When Li3Rh2 [P63/mmc] is calculated with r2SCAN meta-GGA, the mass density is 5.42 g/cc, the energy relative to the most stable decomposition products is 51 meV/atom, the energy of cohesion is 3.26 eV per atom and the total density of states (TDOS) at E_F is 0.54 per eV per atom.
We ran r²SCAN+rVV10 on Mg4Cd3ZnTe8 [P-4] and found that its mass density is 4.76 g/cc, its energy relative to the most stable decomposition products is 8 meV/atom and its energy of cohesion is 2.83 eV per atom.